Simulation summary

Q: What does r²SCAN on r²SCAN+rVV10 geometries give for a surface N atom (bonded to 4 Ta, and to B of the adsorbate; 0.2 Å above the adsorbate-free surface's top heavy atom) beside intact adsorbed BCl3 on clean c-TaN(100) with a distorted structure (surface concentration Γ = 0.65 nm⁻²) (remark: the thin slab distorts; the surface is metastable, as it has a lower form; a bond of the surface opens)?
A: The Bader charge of N (ground state) is -1.89 e and the Bader charge of N (with the core hole, counting its charge) is -1.56 e.

Q: What does r²SCAN give for a S–vacancy defect pair (SN–VN) in aluminium nitride (charge -2, atom: N with 4 Al at 1.84 to 2.07 Å, 3.1 Å from the defect) (remark: leaves out electrons in basins with no nucleus)?
A: The Bader charge of N (ground state) is -2.41 e and the change in the Bader charge of N (from the perfect crystal) is -0.01 e.

Task: estimate the r²SCAN on r²SCAN+rVV10 geometries result for an N atom (bonded to 2 H and N, and to Hf of the surface; donating an H bond to O) of intact adsorbed N2H4 on amino-functionalized (001) facet of monoclinic-phase HfO₂, carrying 3.8 NH₂ bridges and 3.8 OH bridges per nm² (surface concentration Γ = 0.95 nm⁻²) (remark: the surface is metastable, as it has a lower form).
Answer: Bader charge of N (ground state) -0.90 e, Bader charge of N (with the core hole, counting its charge) -1.00 e and adsorbate's gain of Bader electrons with the core hole (which overstates the charge transfer) 0.18

Task: estimate the r²SCAN result for a substitutional vanadium impurity at the Si site in sinoite (disilicon dinitride oxide) (charge +1, atom: N with 2 Si at 1.76 Å and 1 V at 1.77 Å, 1.8 Å from the defect).
Answer: Bader charge of N (ground state) -1.84 e and change in the Bader charge of N (from the perfect crystal) 0.47 e

Task: estimate the r²SCAN result for a Mg–vacancy defect pair (MgB–VB) in h-boron nitride (at the measured lattice, charge -2, atom: N with 1 B at 1.46 Å, 1 N at 1.52 Å and 1 Mg at 1.95 Å, 1.0 Å from the defect).
Answer: Bader charge of N (ground state) -1.33 e and change in the Bader charge of N (from the perfect crystal) 0.89 e

Q: What does r²SCAN on r²SCAN+rVV10 geometries give for an N atom (in C4H12HfN2; bonded to 2 C and Hf) of the adsorbed product of the step Hf(NMe2)3* → Hf(NMe2)2* + NMe2* (earlier: Hf(NMe2)4 dissociates at its bond to NMe2) on bare amorphous InGaZnO4 (coverage 0.86 per nm²) (remark: one small patch, and a learned potential made the glass; the product may have lower forms)?
A: The Bader charge of N (ground state) is -1.31 e, the Bader charge of N (with the core hole, counting its charge) is -1.20 e and the adsorbate's gain of Bader electrons with the core hole (which overstates the charge transfer) is 0.26.

Q: What does r²SCAN on r²SCAN+rVV10 geometries give for an N atom (in C4H12N2Zr; bonded to 2 C and Zr; one of 2 alike) of the adsorbed product of the step O-H* + O-Zr(NMe2)3* → (O)2Zr(NMe2)2* + HNMe2 (earlier: Zr(NMe2)4 binds at O-H and loses NMe2 as HNMe2) on hydroxylated hexagonal La2O3(0001), with 10.0 OH per nm² (coverage 0.83 per nm²) (remark: one of several forms of this termination; the surface is metastable, as it has a lower form; the product may have lower forms; a little less sure, as it converged slowly)?
A: The Bader charge of N (with the core hole, counting its charge) is -1.22 e and the adsorbate's gain of Bader electrons with the core hole (which overstates the charge transfer) is 0.22.

Task: estimate the r²SCAN result for a Be–P defect pair (BeGa–PN) in gallium mononitride (net charge -1 e).
Answer: Bader charge of N (mean over 2 atoms 2.2 Å from the defect's centre) -1.74 e, Bader charge of N (one atom 2.3 Å from the defect's centre) -1.74 e, Bader charge of Ga (mean over 3 atoms 2.8 Å from the defect's centre) 1.41 e, Bader charge of Ga (one atom 3.0 Å from the defect's centre) 1.62 e, Bader charge of N (one atom 3.2 Å from the defect's centre) -1.61 e and Bader charge of Ga (mean over 3 atoms 3.2 Å from the defect's centre) 1.61 e

Q: What does r²SCAN on r²SCAN+rVV10 geometries give for an N atom (bonded to 2 C and Ti; one of 2 alike) of intact adsorbed Ti(NMe2)4 on Mo(110)-(2×1) with 0.5 ML of O in threefold hollow sites (surface concentration Γ = 0.89 nm⁻²) (remark: at best metastable, as a reacted form is lower)?
A: The Bader charge of N (ground state) is -1.22 e, the Bader charge of N (with the core hole, counting its charge) is -1.18 e, the adsorbate's gain of Bader electrons with the core hole (which overstates the charge transfer) is 0.64 and the range of the initial-state N 1s shifts over the like atoms (highest less lowest) is 0.19 eV.